Simulation summary

ordered AlSb$_{0.25}$As$_{0.75}$ [P$\bar{4}$3m]
functional: PBE
remark: doubtful
static dielectric constant: 12

xenotime YPO$_4$
functional: PBEsol
static dielectric constant: 9
observed: static permittivity 8.1 (xenotime, natural mineral)

Mg$_3$Zn$_2$CdTe$_6$ (magnesium zinc cadmium telluride) [P31m]
functional: PBEsol
remark: doubtful
static dielectric constant: 10

ordered Na$_{1.75}$Li$_{0.25}$Se [P$\bar{4}$3m]
functional: PBE
static dielectric constant: 9